DFT results

Q: What does a mean-field microkinetic model on rev-vdW-DF2 (worse than guessing on published processes) give for the thermal ALD cycle Ni(CO)₄ → purge → SiH₂Cl₂ → purge for NiSi on the Ni/Si-terminated (111) surface of NiSi (doses: 10 Pa for 2 s then 100 Pa for 10 s, with 5 s purges) (remark: this model missed its lab check; growth from the precursor alone may be false; the model has no sink for the precursor's carbon, so any that stays limits growth; no growth of NiSi, with solid C favoured; that may be false, as this functional puts deposition too far uphill; not yet steady)?
A: The net Ni growth per cycle (100 °C) is 0.00 atoms/nm², the net Si growth per cycle (100 °C) is -0.0073 atoms/nm², the net Ni growth per cycle (200 °C) is 0.014 atoms/nm² and the net Si growth per cycle (200 °C) is 0.00 atoms/nm².